## the reaction Ru(CH2CHCHCH2)(PhEt)* → Ru(PhEt)* + CH2CHCHCH2* on Ru(0001) precovered with 7.5 NH per nm², 1.59 nm² cell, PhEt: ethylbenzene
RPBE//rev-vdW-DF2 results
remark: a lower path may have been missed; only an estimate, as no saddle converged
transition-state energy relative to the gas-phase reactant: 3.29 eV

## reaction Mo(CH2CHCH2)Cp(CO)2* → Mo(CH2CHCH2)Cp(CO)* + CO* on Mo(110) precovered with 1.1 (Cp) per nm², surface cell area 1.75 nm²
RPBE//rev-vdW-DF2 results
transition-state energy relative to the gas-phase reactant: -1.84 eV
coverage-induced shift of the transition-state energy from its clean-surface value, both relative to the gas phase: 0.08 eV

## the reaction Rh(C2H4)2(Cp)* → Rh(cyclo[CCHCHCHCH])(C2H4)2* + H* on Rh(111) precovered with 10.2 O per nm², 1.57 nm² cell
optB88-vdW//rev-vdW-DF2 results
remark: the same calculation in rev-vdW-DF2 missed its lab check on clean surfaces' barriers; any barrier to entering the layer is left out
transition-state energy relative to the gas-phase reactant: -0.70 eV

## CH2NH* → CHNH* + H* on C49 TiSi2(021) (Si-terminated, a < c < b setting)
r²SCAN+rVV10//rev-vdW-DF2 results
remark: the same calculation in rev-vdW-DF2 missed its lab check
transition-state energy relative to the gas-phase reactant: -1.26 eV

## splitting of CH3OH* into CH3* and OH* on the (111) face of iridium with preadsorbed fluorine at 13.6 × 10¹⁴ cm⁻², surface cell area 1.03 nm²
rev-vdW-DF2 results
remark: this method missed its lab check on clean surfaces' barriers; any barrier to entering the layer is left out; only an estimate, as no saddle converged
transition-state energy relative to the gas-phase reactant: -0.66 eV

## the reaction Cu(acac)2* → Cu(CH3C(O)CHC(CH2)O)(acac)* + H* on Al-terminated θ-CuAl2(001) precovered with 5.5 CH3 per nm², 1.83 nm² cell, acac: acetylacetonate
optB88-vdW//rev-vdW-DF2 results
remark: the same calculation in rev-vdW-DF2 missed its lab check on clean surfaces' barriers; the surface itself rearranges; the layer rearranges into a higher form than its reference, and a lower one may exist
transition-state energy relative to the gas-phase reactant: -2.70 eV
coverage-induced shift of the transition-state energy from its clean-surface value, both relative to the gas phase: 1.09 eV

## SiF3N(CH3)2(ads) → SiF2N(CH3)2(ads) + F(ads) on NiSi(111) with mixed Ni/Si termination
RPBE//rev-vdW-DF2 results
remark: the saddle is mainly another motion than the bond's breaking
transition-state energy relative to the gas-phase reactant: 1.11 eV

## the reaction SiH3N(CH3)2* → SiH2N(CH3)2* + H* on Si-terminated tetragonal MoSi2(112) precovered with 12.1 O per nm², 1.24 nm² cell
RPBE//rev-vdW-DF2 results
remark: the layer has a lower arrangement that the search missed; the surface itself rearranges; may include a further rebuilding of the surface; any barrier to entering the layer is left out
transition-state energy relative to the gas-phase reactant: 0.90 eV

## reaction Al(C2H5)3* → Al(C2H5)2* + C2H5* on Al/Ni-terminated NiAl(110) precovered with 1.8 (Cp) per nm², surface cell area 1.64 nm²
RPBE//rev-vdW-DF2 results
remark: only an estimate, as no saddle converged
transition-state energy relative to the gas-phase reactant: 0.57 eV

## the reaction HCHO* → CH2* + O* on Pt(111)
RPBE//rev-vdW-DF2 results
transition-state energy relative to the gas-phase reactant: 1.65 eV

## Si3H8(ads) → SiH3SiH2(ads) + SiH3(ads) on mixed-terminated (Co/Si) CoSi2(110)
optB88-vdW//rev-vdW-DF2 results
remark: the same calculation in rev-vdW-DF2 missed its lab check; a lower path, on which other bonds change too, may exist; it probably has a faster way to split; only an estimate, as no saddle converged; a reactant or product has no intact minimum
transition-state energy relative to the gas-phase reactant: -0.37 eV

## the reaction AlH2(Me-amd)* → AlH2* + Me-amd* on Cu(111), Me-amd: N,N'-dimethylacetamidinate
RPBE//rev-vdW-DF2 results
remark: DFT didn't follow the whole path; a reactant or product has no intact minimum
transition-state energy relative to the gas-phase reactant: 1.06 eV

## dissociation of adsorbed SiHCl3 to adsorbed SiHCl2 and Cl on Sc/Si-terminated ScSi(010) (unit cell with c < a < b)
optB88-vdW//rev-vdW-DF2 results
remark: the same calculation in rev-vdW-DF2 missed its lab check; it probably has a faster way to split; an earlier saddle may be higher; a reactant or product has no intact minimum
transition-state energy relative to the gas-phase reactant: -3.32 eV

## CH3NCH2(ads) → CH2NCH2(ads) + H(ads) on Si-terminated tetragonal WSi2(112)
optB88-vdW//rev-vdW-DF2 results
remark: the same calculation in rev-vdW-DF2 missed its lab check
transition-state energy relative to the gas-phase reactant: -1.03 eV